Within hybrid DFT (HSE06), monoclinic Na18MnV5Cl36 (space group P2) is found to have a density of 2.12 g/cm³ and an energy above competing phases of 22 meV/atom.
Within DFT (r2SCAN), tetragonal NdAcON (space group P4/mmm) is found to have a density of 9.12 g/cm³ and a states at Fermi level of 0.267 per eV per atom.
hexagonal Zr2ZnC (space group P63/mmc) was studied in DFT (r2SCAN), where its density equals 6.31 g/cm³, its energy above competing phases equals 117 meV/atom, its cohesive energy equals 5.69 eV/atom and its states at Fermi level equals 0.70 per eV per atom.
Within DFT (r2SCAN), orthorhombic Ta3Co3GaSn2 (space group Imm2) is found to have a density of 11.31 g/cm³, an energy above competing phases of 100 meV/atom, a cohesive energy of 5.46 eV/atom and a states at Fermi level of 0.76 per eV per atom.